Calculated properties

AgCd2AlS4 in I-42m, (001) surface, ending in half a plane of Cd over 2 S
functional: r²SCAN
isotropic surface stress f (tensile positive): -0.1 N/m

Sr2Sb2O2Se3 in C2/m
functional: r²SCAN
hull distance: 0.0 meV atom⁻¹
cohesive energy per atom: 4.11 eV atom⁻¹
calculated density: 5.30 g/cm³
formation energy E_f calculated with spin–orbit coupling (SOC): -1.670 eV atom⁻¹

MnGa2F6 in C2/c, (11-1) surface, ending in F (out of GaF4) over Ga, GaF3 (out of GaF4) and F
functional: r²SCAN+U
surface energy per unit area: 0.56 J m⁻²

ordered Ga₀.₁₂₅Al₀.₈₇₅N in Cm
functional: r²SCAN
nearest-neighbour bond length d(Al–N): 1.88 Å
nearest-neighbour bond length d(Ga–N): 1.94 Å

NbSe5 in Cmcm, (010) surface, ending in 2 Se over Se
functional: r²SCAN+rVV10
energy per unit area to cleave the crystal: 18.3 meV/Å²
isotropic surface stress f (tensile positive): 0.0 N/m

diamond-cubic Ge in Fd-3m, Sn on Ge's site next to interstitial O
functional: HSE
binding energy Eb (Fermi level at the valence band maximum, positive = bound): -0.07 eV
binding energy Eb (Fermi level in the middle of the gap, positive = bound): -0.07 eV
binding energy Eb (Fermi level at the conduction band minimum, positive = bound): -0.07 eV
binding energy Eb (neutral pair from neutral constituents, positive = bound): -0.07 eV

ZrTa₃C₄ in I4/mmm
functional: r²SCAN
heat of formation: -0.78 eV atom⁻¹

C15 CaAl₂ in Fd3̄m, (111) surface, outermost layer 3 Al, subsurface Ca
functional: r²SCAN
WF: 4.39 eV

SrGe₂P₂ in P4₂mc, N-for-P substitution, defect formation energy minimized over growth conditions
functional: r²SCAN with HSE06 band edges
formation energy for EF in the middle of the band gap: 1.80 eV

ordered MgBr₀.₅Cl₁.₅ in R3̄m, Al-for-Mg substitution, Wyckoff position 9e (0.5, 0, 0), at the chemical potential limit most favorable to the defect
functional: r²SCAN+rVV10 with HSE06 band edges
defect formation energy at the valence band maximum (q = +1): -3.04 eV
defect formation energy at the valence band maximum (q = 0): 1.86 eV
defect formation energy at the valence band maximum (q = -1): 6.87 eV

Fe₃Ge in Fm3̄m, (111) surface, outermost layer half a plane of Fe, subsurface Fe and Fe and, on the other side, outermost layer half a plane of Fe, subsurface Ge
functional: r²SCAN
γ_avg: 1.91 J m⁻²
tensile surface stress averaged over both faces and all in-plane directions: 1.7 N/m

thortveitite (scandium disilicate), N-for-O substitution, 4i position, fractional coordinates 0.39, 0, 0.72
functional: r²SCAN with HSE06 band edges
remark: further charges may be stable
emission FWHM at 300 K for electron capture in charge state 0: 0.80 eV